Computed values

According to DFT (PBEsol), Bi2 Ni1 Y5 (space group Pnma) has a net magnetization of 0.00 μB per atom.
According to r2SCAN+rVV10, Ag2In2TeS3 (space group C2) has a formation energy from the elements of -0.48 eV per atom.
At the r2SCAN meta-GGA level, a (11-20)-oriented surface of B1 Hf5 Si3 (space group P6_3/mcm) shows a WF of 4.38 eV.
At the HSE06 hybrid DFT level, Cu1 O6 V2 (space group I-42d) shows a formation energy from the elements of -2.01 eV per atom.